compound	space group	functional	theoretical surface energy gap for the insulating spin direction [eV]
LiMgMn2Te4	I-4, No. 82	the study of a magnetic slab (r2SCAN)	0.83